Computed values

At the PET-OMAD-S (machine-learned potential) level, Ag₂BiSb in Pmma (m/n superlattice, m = 1, n = 1) (remark: doubtful: it relaxed to a cell whose proportions differ from the given one's by over 8%) shows a formation energy from the elements of 0.1 eV/atom.
According to DFT-HSE06, CsTbS₂ in R3̄m has a reciprocal of the direction-averaged inverse hole effective mass of 0.522 mₑ and a highest spin moment of any atom of 5.899 μB.
At the DFT-PBEsol level, MnVFeSi in F4̄3m (m/n superlattice, m = 1, n = 1) (remark: not the ground state) shows a DOS near EF (about ±0.4 eV) of 0.991 states/eV per atom, a spin polarization near EF of -4.32 % and a highest spin moment of any atom of 1.933 μB.
At the DFT-r2SCAN level, LiRuNiGa in F4̄3m shows a formation energy from the elements of -0.2 eV/atom.
According to DFT (LDA), Fe₃AlGe₂ in P4/mmm has a DOS near EF (about ±0.4 eV) of 0.812 states/eV per atom.
According to LAK, Nb₃In in Pm3̄n has a DOS near EF (about ±0.4 eV) of 1.291 states/eV per atom.
According to WC, Nb₂Te₂Se in C2/m has a DOS near EF (about ±0.4 eV) of 0.428 states/eV per atom.
At the DFT-PBEsol level, BaCaO₄ in Cmmm (m/n superlattice, m = 1, n = 1) shows a theoretical bandgap of 2.4 eV.
At the mBEEF level, CsSrSb in P4/nmm shows a CBM effective mass of 0.27 mₑ.
According to DFT-r2SCAN, zinc-blende SiSn has a Vickers hardness (empirical model) of 6.386 GPa, a polycrystalline longitudinal elastic wave velocity vl of 5.176 km s⁻¹, a polycrystalline shear wave velocity of 3.072 km s⁻¹ and an elastic Debye temperature θD of 336.8 K.
At the rMS-RPBEl level, PdPbS in Pca21 shows a DOS near EF (about ±0.4 eV) of 0.263 states/eV per atom.
According to DFT-PBEsol, HfZrC2 in P63/mmc has a theoretical bandgap of 0.0 eV.